Computed values

Q: What does r²SCAN+SOC give for Sc4TeSe [Cmcm] (remark: doubtful: it includes the strain energy of another functional's geometry)?
A: The ΔE_mix vs. I4/mmm Sc2Te and I4/mmm Sc2Se is 25.66 meV/atom.